DFT results

crystal; system; functional; remark; substitution energy (against bulk Nb and bulk Zr) [eV]
Nb substituted at the Zr position in non-crystalline Ru50Zr50; mean across local environments, one per site; r2SCAN meta-GGA; "not checked against measurements; a learned potential made the glass; only 1 site gave a value"; 0.67